First-principles data

compound  symmetry  case  theory  remark  result
AgCoZr4  P4/mmm  (110) face, film thickness 4.5 Å  DFT-r2SCAN  doubtful  E_vac − E_F 3.67 eV
Na3Ag2AuC6  C2/m  -  HSEsol  -  directionally averaged hole effective mass (harmonic mean) 0.822 mₑ; G_Hill 21.94 GPa; Young's modulus (Voigt–Reuss–Hill average) 56.46 GPa; max. Γ phonon freq. (computed cell) 2072 cm^-1; energy of mixing ΔE_mix (reference states: NaAgC2 and NaAuC2, both in space group P4/mmm) -1.953 meV/atom; Poisson's ratio (Hill) 0.287